Task: estimate the PBEsol result for the ZrTi3(0001) surface [P6_3/mmc, hexagonal].
Answer: work function 4.4 eV